Calculated properties

formula	space group	system	theory	remark	result
α-quartz SiO$_2$	P3$_2$21, trigonal	complex of P replacing Si and P replacing Si, net spin moment: 1 μB for charge -1, 0 μB for charge -2, metastable defect configuration for charge -1	HSE06 + one-dimensional multiphonon theory	one charge is never the lowest (negative U); one vibration describes it poorly; the repulsion is overstated; such values missed their lab check badly, and real capture can be far faster	direct MPE electron capture cross section at 300 K (initial charge -1) 2.5e-19 cm²; direct MPE electron capture cross section at 150 K (initial charge -1) 9.9e-21 cm²; direct MPE electron capture cross section at 450 K (initial charge -1) 1.1e-18 cm²; direct multiphonon electron capture coefficient at 300 K for the defect in charge state -1 4.2e-12 cm³/s; local Arrhenius activation energy of the electron-capture cross-section σ$_n$ at about 300 K, trap charge -1 before capture 0.10 eV
4H-SiC	-	complex of Ti replacing Si and Mg replacing Si, Si(h) and Si(k) sites, total magnetization 3 μ_B (q = +1) and 2 μ_B (q = 0)	HSE06 + one-dimensional multiphonon theory	the spin is unsure; the pair isn't bound at some charges; such values missed their lab check badly, and real capture can be far faster	direct non-radiative multiphonon capture cross-section for holes at 300 K, defect initially in charge state 0 2e-16 cm²; direct non-radiative multiphonon capture cross-section for holes at 150 K, defect initially in charge state 0 3.1e-16 cm²; direct non-radiative multiphonon capture cross-section for holes at 450 K, defect initially in charge state 0 1.5e-16 cm²; direct multiphonon rate coefficient for hole capture at T = 300 K into the defect with initial charge q = 0 1.8e-09 cm³/s; E$_a$ of the hole-capture cross-section σ$_p$(T) around 300 K (initial charge state q = 0) -0.02 eV
zinc-blende Si$_{0.5}$Ge$_{0.5}$	-	complex of a Si vacancy and B replacing Si, ordered alloy, total magnetic moment 2 μB for q = -1 and 1 μB for q = -2	HSE06 + one-dimensional multiphonon theory	the spin is unsure; the pair isn't bound at some charges; from an extrapolated curve; other routes probably dominate; such values missed their lab check badly, and real capture can be far faster	direct non-radiative multiphonon capture cross-section for holes at 300 K, defect initially in charge state -2 4.7e-20 cm²; direct non-radiative multiphonon capture cross-section for holes at 150 K, defect initially in charge state -2 2.2e-24 cm²; direct non-radiative multiphonon capture cross-section for holes at 450 K, defect initially in charge state -2 3.6e-18 cm²; direct multiphonon rate coefficient for hole capture at T = 300 K into the defect with initial charge q = -2 8.1e-13 cm³/s; E$_a$ of the hole-capture cross-section σ$_p$(T) around 300 K (initial charge state q = -2) 0.32 eV
rutile SnO2	P42/mnm	N on O's site, net spin 2 μB at charge +3 and 1 μB at charge +2	HSE06 + one-dimensional multiphonon theory	it has rearranged away from the named sites; one charge is never the lowest (negative U); from an extrapolated curve; other routes probably dominate; depends on where the coupling is taken; such values missed their lab check badly, and real capture can be far faster	direct MPE electron capture cross section at 300 K (initial charge +3) 7.7e-15 cm²; direct MPE electron capture cross section at 150 K (initial charge +3) 1e-14 cm²; direct MPE electron capture cross section at 450 K (initial charge +3) 6.4e-15 cm²; direct multiphonon electron capture coefficient at 300 K for the defect in charge state +3 1.9e-07 cm³/s; local Arrhenius activation energy of the electron-capture cross-section σ$_n$ at about 300 K, trap charge +3 before capture -0.01 eV
alpha-Al$_2$O$_3$	R$\bar{3}$c, rhombohedral	Ta interstitial defect, net spin moment: 1 μB for charge 0, 2 μB for charge -1, metastable defect configuration for charge 0	HISS + one-dimensional multiphonon theory with HSE06 coupling	one charge is never the lowest (negative U); the spin is unsure; one vibration describes it poorly; from an extrapolated curve; such values missed their lab check badly, and real capture can be far faster	direct MPE electron capture cross section at 300 K (initial charge 0) 9.6e-19 cm²
HfZrO4	Pc	N on O's site, on the O site with 2 Hf + 1 Zr neighbours at a mean 2.11 Å, net spin 1 μB at charge +2 and 0 μB at charge +1, in a metastable form at charge +1	DD-r2SCAN + one-dimensional multiphonon theory with HSE06 coupling	the host also self-traps holes; such values missed their lab check badly, and real capture can be far faster	direct non-radiative multiphonon capture cross-section for holes at 300 K, defect initially in charge state +1 1.6e-20 cm²
diamond cubic Si	Fd-3m	In on Si's site next to Sn on Si's site, net spin 1 μB at charge 0 and 0 μB at charge -1	r2SCAN + one-dimensional multiphonon theory with HSE06 coupling	the pair isn't bound at some charges; from an extrapolated curve; other routes probably dominate; such values missed their lab check badly, and real capture can be far faster	direct MPE electron capture cross section at 300 K (initial charge 0) 2.8e-20 cm²; direct non-radiative multiphonon capture cross-section for holes at 300 K, defect initially in charge state -1 8.8e-15 cm²